compound  space group  case  functional  Ba surface-atom displacement along the outward normal, referenced to the slab center [Å]
BaMn2As2 (101)  I4/mmm  outermost layer half a plane of Ba, subsurface Mn  r²SCAN  -0.43